First-principles data

Compound & Symmetry & Functional & Computed bandgap [eV] \\
\hline
Ga6PAs5 & C2 & GW (G0W0 from PBEsol) & 1.42 \\